DFT results

Compound	Symmetry	System	Theory	Remark	Heat of formation [eV per atom]
Li2BaSrB6S12	P1, #1	-	PET-OMAD-S (machine-learned potential)	-	-0.92
In5AlAs2Sb4	Pm	-	r2SCAN meta-GGA	-	-0.29
ScTaO4	Pc, #7	-	DFT-LDA	-	-3.70
BiSbSe2Te	C2/m, #12	-	vdW-DF-cx	doubtful: it includes the strain energy of another functional's geometry	-0.27
TaNI	P3m1	sheet, 1 layer	PET-OMat-S (machine-learned potential)	doubtful: it includes the strain energy of another functional's geometry	-0.32
Ta2NbN3	P-62c, #190	-	GGA-PBEsol	doubtful: it includes the strain energy of another functional's geometry	-1.32
CsRbAgInBr6	F-43m	-	GGA-PBE	-	-1.27
Ge2TeSe	R3m, #160	-	GGA-PBEsol	-	-0.16
TiGeSi	Fdd2	-	PET-OMAD-S (machine-learned potential)	-	-0.58
CsRb6Na5O12	Pmm2, #25	-	PBE+D3	-	-1.17
In3GaSb4	Pm, #6	-	PET-OMat-S (machine-learned potential)	-	-0.11
AlBAs2	C2/m, #12	-	DFT-LDA	doubtful: it includes the strain energy of another functional's geometry	0.03